DFT results

Compound	Space group	Case	experiment	Method	Remark	Result
Ga4N3Sb	Pm	-	-	AM05	doubtful: it includes the strain energy of another functional's geometry	formation energy -0.07 eV per atom
ZnHgSe2	P3m1	-	-	SevenNet-l3i5+D3(BJ) (machine-learned potential)	without LO-TO splitting	highest zone-center phonon 208 cm⁻¹
TiTe<sub>3</sub>	P2<sub>1</sub>/m, #11	under 4 GPa pressure	-	rVV10	-	volume 26.0 Å³ per atom
pyrite PtN<sub>2</sub>	-	+1.5% [001] uniaxial strain	-	optB86b-vdW	-	volume 9.5 Å³ per atom
CuInS<sub>2</sub>	R3m, #160	-	CuInS2 (chalcopyrite, I-42d): density = 4.75 g/cm³	r2SCAN meta-GGA	-	density 4.741 g/cm³; mean distance to the nearest neighbour 2.354 Å; lattice constant a 3.918 Å; lattice constant c 19.16 Å; shortest distance from Cu to another atom 2.300 Å
Ta<sub>5</sub>Cr	C2/m, #12	+2% strain along the [001] axis, no transverse cell relaxation	-	GGA-PBEsol	-	lowest optical phonon at the zone centre (negative if imaginary) 98.33 cm⁻¹
Mg<sub>2</sub>RuAl	P6<sub>3</sub>/mmc, #194	-	-	vdW-DF-cx	doubtful: it includes the strain energy of another functional's geometry	formation energy -0.16 eV per atom
Ba<sub>2</sub>ZrGeO<sub>6</sub>	P4/mmm, #123	-	-	r2SCAN meta-GGA	-	volume 13.5 Å³ per atom
RbKTl<sub>2</sub>Cl<sub>4</sub>	P2/m, #10	-	-	HSE06 hybrid DFT	-	formation energy -1.57 eV per atom
RhRu<sub>3</sub>	P6<sub>3</sub>/mmc, #194	-	-	HSE06 hybrid DFT	-	volume 13.2 Å³ per atom
HfMoZn<sub>4</sub>	F-43m, #216	-	-	revTPSS	-	volume 14.1 Å³ per atom
BeCN<sub>2</sub>	I-42d, #122	-	-	evGW0@PBEsol	-	calculated band gap 6.97 eV